First-principles data

Within r²SCAN+rVV10//rev-vdW-DF2, the loss of one F atom from adsorbed SiFCH3 to the Ru(0001) surface, leaving SiCH3* and F* (remark: the same calculation in rev-vdW-DF2 missed its lab check) is found to have a transition-state energy relative to the adsorbed reactant of 0.81 eV.

MoF* dissociation to Mo* and F* on Mo(110) at a preadsorbed C coverage of 8.9 nm⁻² (1.12 nm² cell) was studied in RPBE//rev-vdW-DF2 (remark: the surface itself rearranges; the layer rearranges into a higher form than its reference, and a lower one may exist; the layer has a lower arrangement that the search missed; the barrier may be too high, as the path starts above the reactants' lowest state; may include a further rebuilding of the surface; the barrier may be too low, as DFT didn't follow the whole path), where its transition-state energy relative to the adsorbed reactant equals 0.96 eV.